the reaction Mo(acac)3* + O* → Mo(acac)2* + CH3C(O)2CHC(CH3)O* on Mo(110), acac: acetylacetonate
functional: optB88-vdW//rev-vdW-DF2
remark: the same calculation in rev-vdW-DF2 missed its lab check; a much lower path may exist; only an estimate, as no saddle converged
E<sub>TS</sub> − E<sub>IS</sub>, with the reactants adsorbed separately as the initial state: 1.90 eV

the reaction Ir(CH2CHCH2)3* + O* → Ir(CH2CHCH2)2* + CH2CH(CH2)O* on Ir(211)
functional: RPBE//rev-vdW-DF2
remark: the path may rise further; a much lower path may exist; only an estimate, as no saddle converged; further bonds break past the saddle
E<sub>TS</sub> − E<sub>IS</sub>, with the reactants adsorbed separately as the initial state: 4.96 eV

surface step CH<sub>2</sub>C(O)CHC(CH)O* + O* → CH<sub>2</sub>C(O)CHC(C)O* + OH* on the (10-11) face of ruthenium
functional: r2SCAN+rVV10//rev-vdW-DF2
remark: the same calculation in rev-vdW-DF2 missed its lab check
E<sub>TS</sub> − E<sub>IS</sub>, with the reactants adsorbed separately as the initial state: 1.66 eV

the reaction cyclo[CCH(O)CH2CH2CCHCH2CH2]* + O* → cyclo[CCH(O)CH2CH2CCHCH2CH]* + OH* on Rh(211)
functional: optB88-vdW//rev-vdW-DF2
remark: the same calculation in rev-vdW-DF2 missed its lab check
E<sub>TS</sub> − E<sub>IS</sub>, with the reactants adsorbed separately as the initial state: 1.58 eV

reaction H2* + F* → HF* + H* on Si-terminated C54-TiSi2(111)
functional: RPBE//rev-vdW-DF2
remark: DFT didn't follow the whole path
E<sub>TS</sub> − E<sub>IS</sub>, with the reactants adsorbed separately as the initial state: 1.30 eV

surface reaction H<sub>2</sub>* + O* → OH* + H* on the Si-terminated tetragonal MoSi<sub>2</sub>(112) surface
functional: rev-vdW-DF2
remark: this method missed its lab check; the surface itself rearranges
E<sub>TS</sub> − E<sub>IS</sub>, with the reactants adsorbed separately as the initial state: 0.76 eV

the reaction RhF2* + H* → RhF* + HF* on Al/Rh-terminated RhAl(110)
functional: r2SCAN+rVV10//rev-vdW-DF2
remark: the same calculation in rev-vdW-DF2 missed its lab check; only an estimate, as no saddle converged; further bonds break past the saddle
E<sub>TS</sub> − E<sub>IS</sub>, with the reactants adsorbed separately as the initial state: 1.65 eV

CH<sub>3</sub>CH(CH<sub>3</sub>)O* + N<sub>2</sub>H<sub>4</sub>* → CH<sub>3</sub>CH(CH<sub>3</sub>)OH* + NH<sub>2</sub>NH* on TiN(100) (N/Ti termination)
functional: RPBE//rev-vdW-DF2
remark: a lower minimum lies just before the saddle; the top lies below the separated reactants or products
E<sub>TS</sub> − E<sub>IS</sub>, with the reactants adsorbed separately as the initial state: 0.55 eV

the reaction Al(CH3CH(CH2)CH3)3I* + ScI2* → Al(CH3CH(CH2)CH3)2I* + Sc(CH3CH(CH2)CH3)I2* on Al/Sc-terminated Al3Sc(111)
functional: rev-vdW-DF2
remark: this method missed its lab check; an adsorbate has partly split; the saddle is only one stage's, and another may be higher; the barrier may be too low, as DFT didn't follow the whole path; DFT didn't follow the whole path
E<sub>TS</sub> − E<sub>IS</sub>, with the reactants adsorbed separately as the initial state: 0.28 eV